First-principles data

C10H24Cl4CuN4S2 (P-1)
functional: r²SCAN+rVV10
average Bader volume per N atom: 16.2 Å³
average Bader volume per H atom: 5.4 Å³
average Bader volume per Cu atom: 11.9 Å³
average Bader volume per C atom: 7.8 Å³
average Bader volume per S atom: 25.4 Å³
average Bader volume per Cl atom: 29.9 Å³

La6Ga2NF (Fm-3m)
functional: r²SCAN+rVV10
average Bader volume per La atom: 25.9 Å³
average Bader volume per Ga atom: 37.5 Å³
average Bader volume per N atom: 12.9 Å³
average Bader volume per F atom: 10.6 Å³

Th2ScNi2 (P4/mbm)
functional: DFT-r2SCAN
average Bader volume per Th atom: 25.3 Å³
average Bader volume per Sc atom: 16.0 Å³
average Bader volume per Ni atom: 20.4 Å³

InPd2Zr3 (P4/mmm)
functional: DFT-r2SCAN
average Bader volume per Zr atom: 16.0 Å³
average Bader volume per Pd atom: 22.2 Å³
average Bader volume per In atom: 26.1 Å³

GdIrCu (Imma)
functional: DFT-r2SCAN
average Bader volume per Gd atom: 16.2 Å³
average Bader volume per Ir atom: 21.7 Å³
average Bader volume per Cu atom: 13.6 Å³

BaHgZnF6 (P312)
functional: DFT-r2SCAN
average Bader volume per Ba atom: 26.8 Å³
average Bader volume per Hg atom: 18.9 Å³
average Bader volume per Zn atom: 8.5 Å³
average Bader volume per F atom: 16.4 Å³

NaLi2HgF8 (P2/m)
functional: DFT-r2SCAN
average Bader volume per Na atom: 8.3 Å³
average Bader volume per Li atom: 3.0 Å³
average Bader volume per Hg atom: 13.9 Å³
average Bader volume per F atom: 15.2 Å³

CsKNbSSe2 (C2/m)
functional: r²SCAN+rVV10
average Bader volume per Cs atom: 39.3 Å³
average Bader volume per K atom: 22.9 Å³
average Bader volume per Nb atom: 16.4 Å³
average Bader volume per Se atom: 45.7 Å³
average Bader volume per S atom: 33.8 Å³

Cu4ScTi (P4/mmm)
functional: DFT-r2SCAN
average Bader volume per Sc atom: 10.6 Å³
average Bader volume per Ti atom: 10.4 Å³
average Bader volume per Cu atom: 15.7 Å³

NbZnZr2 (P4/mmm)
functional: DFT-r2SCAN
average Bader volume per Zr atom: 17.3 Å³
average Bader volume per Nb atom: 22.5 Å³
average Bader volume per Zn atom: 20.5 Å³

Ba2Sn3Zn2 (Cmcm)
functional: DFT-r2SCAN
average Bader volume per Ba atom: 28.6 Å³
average Bader volume per Zn atom: 21.0 Å³
average Bader volume per Sn atom: 35.5 Å³

B2F9O6Tm5 (C2/c)
functional: DFT-r2SCAN
average Bader volume per Tm atom: 11.4 Å³
average Bader volume per B atom: 1.3 Å³
average Bader volume per O atom: 11.9 Å³
average Bader volume per F atom: 12.0 Å³

Cs3Pu2ScTe6 (C2/m)
functional: r²SCAN+rVV10
average Bader volume per Cs atom: 40.1 Å³
average Bader volume per Sc atom: 12.4 Å³
average Bader volume per Pu atom: 23.7 Å³
average Bader volume per Te atom: 48.1 Å³

Ba2SmNbO6 (Fm-3m)
functional: DFT-r2SCAN
average Bader volume per Ba atom: 23.8 Å³
average Bader volume per Sm atom: 14.5 Å³
average Bader volume per Nb atom: 8.7 Å³
average Bader volume per O atom: 14.4 Å³

Al2Au4Y3 (C2/m)
functional: DFT-r2SCAN
average Bader volume per Y atom: 15.5 Å³
average Bader volume per Au atom: 30.8 Å³
average Bader volume per Al atom: 10.4 Å³

Cu2Hf3Zr (P4mm)
functional: DFT-r2SCAN
average Bader volume per Hf atom: 18.1 Å³
average Bader volume per Zr atom: 17.7 Å³
average Bader volume per Cu atom: 19.0 Å³

CoCu2GeSe4 (I-4)
functional: DFT-r2SCAN
average Bader volume per Cu atom: 15.0 Å³
average Bader volume per Co atom: 14.2 Å³
average Bader volume per Ge atom: 16.6 Å³
average Bader volume per Se atom: 27.4 Å³

LiSrMgSn2 (I-4m2)
functional: DFT-r2SCAN
average Bader volume per Li atom: 4.0 Å³
average Bader volume per Sr atom: 21.9 Å³
average Bader volume per Mg atom: 8.8 Å³
average Bader volume per Sn atom: 50.2 Å³

EuGe7Rh3 (R-3c)
functional: DFT-r2SCAN
average Bader volume per Eu atom: 17.5 Å³
average Bader volume per Rh atom: 18.3 Å³
average Bader volume per Ge atom: 16.4 Å³

ErNi2P2 (I4/mmm)
functional: DFT-r2SCAN
average Bader volume per Er atom: 14.1 Å³
average Bader volume per Ni atom: 11.3 Å³
average Bader volume per P atom: 15.8 Å³

Au2BaCaSr (C2/m)
functional: DFT-r2SCAN
average Bader volume per Ba atom: 36.3 Å³
average Bader volume per Sr atom: 29.2 Å³
average Bader volume per Ca atom: 17.2 Å³
average Bader volume per Au atom: 48.2 Å³

O24P6SbV3 (P1)
functional: DFT-r2SCAN
average Bader volume per V atom: 6.5 Å³
average Bader volume per Sb atom: 8.5 Å³
average Bader volume per P atom: 2.8 Å³
average Bader volume per O atom: 15.6 Å³

Ca2AuZn2As3 (P63/mmc)
functional: DFT-r2SCAN
average Bader volume per Ca atom: 14.0 Å³
average Bader volume per Au atom: 25.5 Å³
average Bader volume per Zn atom: 16.0 Å³
average Bader volume per As atom: 29.4 Å³

AlF6LiRb2 (R-3m)
functional: DFT-r2SCAN
average Bader volume per Rb atom: 22.3 Å³
average Bader volume per Li atom: 3.2 Å³
average Bader volume per Al atom: 3.0 Å³
average Bader volume per F atom: 14.0 Å³

SrLaGe2 (Pmc21)
functional: DFT-r2SCAN
average Bader volume per Sr atom: 20.5 Å³
average Bader volume per La atom: 27.5 Å³
average Bader volume per Ge atom: 31.3 Å³

In6Sc5Zr (Immm)
functional: DFT-r2SCAN
average Bader volume per Sc atom: 13.7 Å³
average Bader volume per Zr atom: 20.0 Å³
average Bader volume per In atom: 29.7 Å³

Ga5MnRh6 (Cmmm)
functional: DFT-r2SCAN
average Bader volume per Mn atom: 10.0 Å³
average Bader volume per Rh atom: 16.4 Å³
average Bader volume per Ga atom: 10.9 Å³

AuBrCs3 (Ama2)
functional: r²SCAN+rVV10
average Bader volume per Cs atom: 60.0 Å³
average Bader volume per Au atom: 52.8 Å³
average Bader volume per Br atom: 48.2 Å³

Zr(H2PO4)(PO4)·2H2O (P21)
functional: r²SCAN+rVV10
average Bader volume per Zr atom: 10.0 Å³
average Bader volume per H atom: 1.8 Å³
average Bader volume per P atom: 2.8 Å³
average Bader volume per O atom: 17.5 Å³

CeO9Ta3 (C2/m)
functional: r²SCAN+U
average Bader volume per Ce atom: 17.2 Å³
average Bader volume per Ta atom: 8.9 Å³
average Bader volume per O atom: 12.5 Å³

TaW5 (Cmmm)
functional: DFT-r2SCAN
average Bader volume per Ta atom: 13.9 Å³
average Bader volume per W atom: 16.6 Å³

Ca3Ge3Pd2 (Cmcm)
functional: DFT-r2SCAN
average Bader volume per Ca atom: 14.1 Å³
average Bader volume per Pd atom: 24.5 Å³
average Bader volume per Ge atom: 25.9 Å³